1. delafossite LaCuO2 in R-3m: HSE06 theoretical band gap E_g 3.87 eV
2. Zr2TiC3 in #164: anisotropic Eliashberg theory in r²SCAN r2SCAN superconducting critical temperature from the anisotropic Eliashberg equations with any spin–orbit coupling (SOC) correction applied 0.0 K
3. stannite Cu2CdSnTe4, gap: own: Meep, on r²SCAN+rVV10 reticle-induced offset in best focus between two pitches 8.7 nm, image contrast of the mask's dense lines 93.2 %
4. MnZn2Ga in #123: r2SCAN E_form -0.13 eV/atom
5. GeSi2O6 in #5: r2SCAN E_form -2.59 eV/atom
6. ScGaO3 in P63cm: HSE06 ion-clamped dielectric constant 3.88, minimum optical phonon frequency at q = 0 116 cm⁻¹, frequency of the highest optical mode at the Γ point (LO–TO splitting included) 744 cm⁻¹
7. BaCrF7 in #14: r2SCAN mass density 3.79 g cm⁻³, ΔE vs. competing phases -10 meV/atom, cohesive energy (E_coh) 4.35 eV/atom
8. Rh7Pd6 in #166: r²SCAN+DMFT at 600 K with a fixed double counting, paramagnetic, with an assumed rate for phonons (remark: with mostly assumed scattering) Seebeck coefficient S at T = 600 K from dynamical mean-field theory -15.8 μV/K
9. cubic K2Sn2O3, gap: HSE06, wavelength: 589, thickness: 500: r²SCAN+rVV10 with independent particles and HSE06's gap, where absorption reaches 1 per μm (remark: by direct transitions alone, 0.05 eV above the indirect gap) photon energy at which the absorption coefficient reaches 1 μm⁻¹ 1.80 eV
10. Ba2HfTiO6 in #225, (110) face: r2SCAN specific surface energy 1.32 J/m^2
11. Ga4SnSb2Te in I-4, temperature: 300: r²SCAN+rVV10 lattice contribution to the thermal conductivity at 300 K, maximized over direction (Boltzmann equation, r2SCAN functional) 13.20 W m⁻¹ K⁻¹, isotropic average of the lattice thermal conductivity tensor at 300 K without isotopic disorder (phonon Boltzmann equation, r2SCAN meta-GGA) 13.20 W m⁻¹ K⁻¹, four-phonon scattering fraction for heat-carrying modes at 300 K from the Boltzmann transport equation with r2SCAN 12.2 %, Λ at κ_cum/κ_L = 0.5 (r2SCAN phonon BTE, 300 K) 165.4 nm, κ_ph,a (300 K, r2SCAN BTE) 13.20 W m⁻¹ K⁻¹, lattice contribution to the thermal conductivity along b at 300 K (Boltzmann transport, r2SCAN meta-GGA) 13.20 W m⁻¹ K⁻¹
12. MgAs2O4 in P42/mbc: r2SCAN modulus of elasticity in shear 31 GPa, elastic modulus 81 GPa